Calculated properties

| crystal | space group | case | theory | result | experiment |
|---|---|---|---|---|---|
| MgNiP₂S₆ | P2₁ | - | hybrid DFT (HSE06) | calculated E_g 2.9 eV | - |
| L12 Pt₃Sn | - | - | DFT (r2SCAN) | ρ_calc 17.92 g/cc; signed distance to the hull of all other phases (positive above) -48 meV atom⁻¹; E_coh 5.47 eV/atom; density of states at the Fermi energy 0.30 per eV per atom | - |
| Li₂MgSnSe₄ | P2/m | - | r2SCAN+rVV10 | ρ_calc 4.75 g/cc; signed distance to the hull of all other phases (positive above) 27 meV atom⁻¹; E_coh 3.48 eV/atom | Li2MgSnSe4 (orthorhombic): density 3.867 g/cm³ (calculated from X-ray cell) |
| Dy₃ThRu₃ | R3m | neutral dysprosium vacancy defect (Vac_Dy), dysprosium-rich environment | DFT (r2SCAN) | E_form 3.3 eV | - |
| Hf₃Ti₃N₅ | C2/m | - | DFT (r2SCAN) | G 124 GPa; tensile modulus 315 GPa | - |
| Hg₁₁MoTe₄S₈ | P1 | - | r2SCAN+rVV10 | net magnetic moment μ 0.0 μB/atom | - |
| (112̄2)-oriented Sc₂Fe₃Al surface | P6₃/mmc | - | DFT (r2SCAN) | E_surf 1.9 J m-2 | - |
| Ca₂Cu₂Zn | Immm | - | DFT-PBEsol | calculated E_g 0.0 eV | - |
| (301)-oriented ScNi₄As₂ surface | P4₂/mnm | without spin polarization | DFT (r2SCAN) | E_surf 1.6 J m-2 | - |
| (110)-oriented TlAgMgHgS₄ surface | I4̄ | - | DFT (r2SCAN) | E_surf 0.4 J m-2 | - |
| (0001)-oriented BaThSbS surface | R3m | - | r2SCAN+rVV10 | E_surf 0.8 J m-2 | - |
| IrVO4 | Cmcm | - | r2SCAN+U | net magnetic moment μ 0.0 μB/atom | - |